DFT results

When In₂Al₃P₅ (R3m) is calculated with PET-OMat-S (machine-learned potential) (remark: without LO-TO splitting), the top zone-centre optical mode is 455 1/cm.

When W2TiMoS8 (P3m1) (-1.6% biaxial strain in the (0001) plane) is calculated with rev-vdW-DF2, the volume per atom is 17.8 Å³ per atom.

When hcp Li (P6₃/mmc) is calculated with HSE03, the average DOS within approximately ±0.2 eV of the Fermi level is 0.437 states/eV per atom, the average band velocity magnitude at EF is 8.948 10⁵ m/s and the energy relative to the body-centred cubic (bcc) structure is -4.75 meV atom⁻¹.

When CdMg₇S₆Se₂ (P3m1) is calculated with HSE, the calculated Eg (direct) is 3.403 eV.

When 1T-ZrTe₂ (uniaxially strained by +2% along [112̄0]) is calculated with HSE06+D3(BJ), the average DOS within approximately ±0.2 eV of the Fermi level is 0.112 states/eV per atom.

We ran HSE03 on CuCd₂ScTe₄ (I4̄2m) and found that its electron band mass is 0.47 m0.

When 2H-MoTe₂ (P6₃/mmc) (+1.5% isotropic strain within the (112̄0) plane) is calculated with vdW-DF3-opt2 (remark: doubtful), the electron band mass is 0.54 m0.

When RuAuF₆ (R3̄m) is calculated with GGA-PBEsol (remark: doubtful), the electron band mass is 1.72 m0.

We ran B3PW91 on In₄Ga₂Se₅S (P3m1) (uniaxially strained by -1.2% along [11̄00]) and found that its calculated Eg (direct) is 1.640 eV.

When HfZrSi₄C₆ (Cm) is calculated with SG4, the median of the energy distribution of optical transitions is 4.267 eV.

We ran HSE on CsCd4Bi3 (P4/mmm) (-1.2% uniaxial strain along [110]) and found that its calculated VBM–CBM gap is 0.00 eV.

We ran HISS on TiV6Mn2 (C2/m) and found that its calculated VBM–CBM gap is 0.00 eV.